DFT results

HSE predicts that a complex of C replacing O and Cu in an interstitial position in α-quartz SiO2 (space group P3_221) (remark: the host may rearrange around C_O–Cu_i(-3); C_O–Cu_i(-3) may not be converged; the host may rearrange around Cu_i(-1)) has a pairing energy (EF at the CBM, energy released on pairing) of 0.15 eV. r²SCAN on a learned potential's paths predicts that Ca vacancy migration in PtCaGe2 (space group Immm) (path: the easiest that leads in all three directions) has a migration barrier Em for 3D percolation of 3.69 eV. HSE predicts that Pd_i diffusion in ZrO2 (monoclinic, charge state +2) (remark: this method missed its lab check) has a migration barrier in the (1 0 0) plane of 3.54 eV. HSE gives Ba replacing Ga in wurtzite GaN (remark: further charges may be stable) an E_ZPL (electron capture, initial charge 0) of 1.97 eV, a lattice relaxation energy for electron capture by the 0 charge state of 0.65 eV, a mean phonon energy ħω for electron capture at q = 0 of 52 meV, a lower bound on the Huang–Rhys factor S for electron capture in charge state 0 of 12.6, a configuration-coordinate crossing-point barrier for electron capture by the 0 charge state of 0.67 eV and a peak photon energy emitted if electron capture by the 0 charge state is radiative of 1.32 eV. r²SCAN gives a (11-20)-oriented surface of CuGeO3 (space group R-3) (outermost layer O, subsurface O and Ge) a sphere-integrated magnetic moment of the topmost copper atoms of 0.55 μ_B. r²SCAN predicts that the (10-10) surface of YAgSi (space group P-62m) (ending in half a plane of Ag over YAgSi) has a WF of 3.70 eV. r²SCAN gives a (001)-oriented surface of Fe2YB2 (space group I4/mmm) (outermost layer a half layer of Y, subsurface B) a WF of 2.49 eV. r²SCAN gives B-Ta2O5 (space group C2/c) a binding energy per atom relative to free atoms (SOC included) of 7.26 eV per atom. Measurements on Ta2O5 (phase not stated) find a cohesive energy of 7.16 eV per atom (atomization enthalpy at 298 K, from measured heats, thermochemical cycle). r²SCAN predicts that a neutral Ru monovacancy in Cu3RuY4 (space group P4/mmm) (Ru-rich) has an unrelaxed E_form of 1.20 eV and a change in total magnetic moment of 0.0 μ_B. PBE0 gives a complex of Ge replacing Al and Ti replacing Al in α-Al2O3 a pairing energy (Ge_Al (q = +1) + Ti_Al (q = +1) -> (Ge_Al-Ti_Al) (q = +2), energy released on pairing) of -0.37 eV, a pairing energy (Ge_Al (q = +1) + Ti_Al (q = 0) -> (Ge_Al-Ti_Al) (q = +1), energy released on pairing) of 0.08 eV, a pairing energy (Ge_Al (q = -1) + Ti_Al (q = 0) -> (Ge_Al-Ti_Al) (q = -1), energy released on pairing) of 0.17 eV and a pairing energy (Ge_Al (q = -1) + Ti_Al (q = -1) -> (Ge_Al-Ti_Al) (q = -2), energy released on pairing) of -0.29 eV. r²SCAN predicts that the (010) surface of CoAs2 (space group P21/c) (ending in As over Co) has a half the trace of the surface stress tensor (tensile positive) of 0.2 N/m. r²SCAN+rVV10 with HSE06 band edges gives F replacing Te in Cd3HgTe4 (space group I-42m) (in the growth that favours it most) an E_form at the VBM (q = +1) of 0.82 eV and an E_form at the VBM (q = -1) of 2.32 eV.